First-principles data

According to rev-vdW-DF2, YLuZrP3 (Cmcm, orthorhombic) (remark: doubtful: it includes the strain energy of another functional's geometry) has an energy relative to the composition-weighted average of Y2ZrP3 and Lu2ZrP3 in their I4/mmm forms of 3.895 meV per atom.